DFT results

At the DFT (PBEsol) level, wurtzite GaN alloyed with La at 33.3% of the cation sites ((0001)-oriented film at -1% biaxial strain, single Ga₃₂La₁₆N₄₈ special quasirandom structure) (remark: not checked against measurements) shows a static permittivity perpendicular to c (at fixed strain) of 18.72 and a static permittivity along c (at fixed strain) of 20.67.
According to DFT (PBEsol), wurtzite AlN with C on 4.17% of the anion sites and O on 4.17% of the anion sites (stress-free, Al48C2N44O2 cell) has a static permittivity perpendicular to c (at fixed strain) of 8.48 and a static permittivity along c (at fixed strain) of 10.30.
According to r2SCAN+rVV10, La-doped wurtzite Zn₀.₆₇Mg₀.₃₃O with La on 8.33% of cation sites and charge-compensating vacancies on 4.17% of cation sites (no applied stress, one SQS realization with cell contents Zn₂₆Mg₁₆La₄O₄₈) (remark: not checked against measurements) has a static permittivity perpendicular to c (at fixed strain) of 10.72 and a static permittivity along c (at fixed strain) of 11.48.
According to hybrid DFT (HSE06), wurtzite Al₀.₇₅Sc₀.₂₅N alloyed with In at 4.17% of the cation sites (no applied stress, one SQS realization with cell contents Al₃₄Sc₁₂In₂N₄₈) has a static permittivity perpendicular to c (at fixed strain) of 9.03 and a static permittivity along c (at fixed strain) of 11.86.
At the DFT (PBEsol) level, wurtzite AlN alloyed with In at 8.33% of the cation sites ((0001)-oriented film at +3% biaxial strain, single Al₄₄In₄N₄₈ special quasirandom structure) (remark: not checked against measurements) shows a static permittivity perpendicular to c (at fixed strain) of 9.23 and a static permittivity along c (at fixed strain) of 10.90.
According to DFT (LDA), wurtzite GaN with Si on 6.25% of the cation sites and compensating vacancies on 2.08% of the cation sites (stress-free, one quasi-random Ga44Si3N48 cell) (remark: not checked against measurements) has a static permittivity perpendicular to c (at fixed strain) of 9.85 and a static permittivity along c (at fixed strain) of 10.75.
At the DFT (PBEsol) level, Mg and Zr co-doped wurtzite AlN (16.7% and 16.7% of cation sites, respectively) ((0001)-oriented film at +2% biaxial strain, single Al₃₂Mg₈Zr₈N₄₈ special quasirandom structure) (remark: not checked against measurements) shows a static permittivity perpendicular to c (at fixed strain) of 10.31 and a static permittivity along c (at fixed strain) of 15.61.
According to DFT (LDA), Ca and Ti co-doped wurtzite AlN (8.33% and 8.33% of cation sites, respectively) ((0001)-oriented film at +2% biaxial strain, single Al₄₀Ca₄Ti₄N₄₈ special quasirandom structure) (remark: not checked against measurements) has a static permittivity perpendicular to c (at fixed strain) of 9.76 and a static permittivity along c (at fixed strain) of 12.61.